Computed values

hybrid DFT (HSE06) predicts that a (11-20) slab of ScPdGa intermetallic (space group #187) (t_film = 10.9 Å) has a computed band gap of 0.0 eV.
hybrid DFT (HSE06) predicts that a (001) slab of Ti5MnIr6 intermetallic (space group #10) (t_film = 6.6 Å) (remark: not the ground state) has a computed band gap of 0.0 eV.
HSEsol predicts that the (010) surface of Au3In2Sb (space group Cmcm) (3.7 Å film) has a computed band gap of 0.0 eV.
hybrid DFT (HSE06) predicts that Heusler Rh2CuSn has a computed band gap of 0.0 eV.
DFT (r2SCAN) gives the (110) surface of TlCl (space group Fm-3m) (11.2 Å film) a computed band gap of 2.4 eV. When bulk TlCl (Pm-3m) is measured, the band gap is 3.22 eV (indirect).
r2SCAN+D3(BJ) predicts that a sheet of Zr2SSeTe2 (space group Pm) (1 layer) (remark: doubtful: the gap is so narrow that the bands may be crossed or inverted) has a computed band gap of 0.1 eV.
hybrid DFT (HSE06) predicts that AlGa2PAs2 (space group #12) has a computed band gap of 0.0 eV.
HISS predicts that Nb8NiPt3 (space group I4mm) has a computed band gap of 0.0 eV.